First-principles data

Compound & Symmetry & Case & Method & Remark & Total energy with respect to the C2/c structure [meV/atom] \\
\hline
rutile-type SiO₂ & - & - & DFT-PBEsol & doubtful & 58.00 \\
SbO2 & I41/amd & - & PBE+D3 & doubtful: it includes the strain energy of another functional's geometry & 203.2 \\
VPO5 & P4/n & - & DFT-PBEsol & - & -49.94 \\
monoclinic Hf₂N₂O & P2₁/m, No. 11 & - & WC & doubtful: it includes the strain energy of another functional's geometry & 18.62 \\
ferroelectric NbLiO₃ & - & - & WC & - & -52.12 \\
alpha-cristobalite GeO₂ & P4₁2₁2, No. 92 & - & SevenNet-l3i5+D3(BJ) (machine-learned potential) & - & -31.64 \\
ilmenite-type MgGeO₃ & - & - & DFT-PBEsol & doubtful & -15.10 \\
monoclinic Nb₂O₅ & P2₁/m, No. 11 & - & DFT-PBE & doubtful: it includes the strain energy of another functional's geometry & 47.66 \\
LiNbO3-type TaLiO₃ & - & R3c before relaxation & DFT-PBEsol & doubtful: it includes the strain energy of another functional's geometry & -56.26 \\